V$_{2}$MoRu (Fm-3m, no. 225) by LDA (remark: doubtful) -> mean carrier speed at the Fermi energy 3.030 10⁵ m/s
ordered Hf$_{0.5}$Zr$_{0.5}$N (P-6m2, no. 187) by PBEsol (remark: doubtful) -> mean carrier speed at the Fermi energy 4.745 10⁵ m/s
L12 Ni$_{3}$Pt (Pm-3m, no. 221) by PBE (remark: doubtful) -> mean carrier speed at the Fermi energy 2.486 10⁵ m/s
Ag (silver) by revPBE -> mean carrier speed at the Fermi energy 14.48 10⁵ m/s